## NaGeN in P63mc
DFT (r2SCAN) results
E_f: -0.23 eV/atom

## ordered KBr0.5Cl0.5(10-14) surface in R-3m
DFT (r2SCAN) results
ionization potential: 6.20 eV

## Mn2Co3Ga in Cmmm, (100) surface
DFT (r2SCAN) results
vacuum work function: 4.46 eV

## VOCl in Pmmn
DFT (r2SCAN) results
B_0: 31 GPa

## In2BiSe4I in Pnma, interstitial oxygen
the study of a defect in DD-RSH-CAM (with r²SCAN+rVV10's lattice and size correction) results
donor ionisation energy E_C − E_D calculated with DD-RSH-CAM: 1.64 eV
defect acceptor level above the VBM (DD-RSH-CAM): 1.59 eV
depth of the deepest CTL from the closest band edge (DD-RSH-CAM functional): 0.87 eV

## ordered Sn0.875Si0.125O2 in Immm
DFT (r2SCAN) results
average volume per atom: 11.5 Å^3/atom

## InCd2CuS4 in Pmn21
DFT (r2SCAN) results
E_f: -0.72 eV/atom

## NbZrB2 in Amm2
DFT (r2SCAN) results
E_f: -0.79 eV/atom